crystal & symmetry & system & theory & fraction of the ballistic conductance carried by layer 7 from the top (Si) [%] & fraction of the ballistic conductance carried by layer 8 from the top (Ru) [%] & fraction of the ballistic conductance carried by layer 9 from the top (Si) [%] & fraction of the ballistic conductance carried by layer 10 from the top (Ru) [%] & fraction of the ballistic conductance carried by layer 11 from the top (Si) [%] \\
\hline
ruthenium silicide RuSi & Pm$\bar{3}$m & suspended (100)-oriented film, 3.06 nm in thickness,, 21 atomic layers, Si-terminated on both sides, T = 300 K, transport along [010], projected onto atomic spheres & DFT (r2SCAN) & 1.9 & 4.2 & 2.0 & 4.2 & 1.8 \\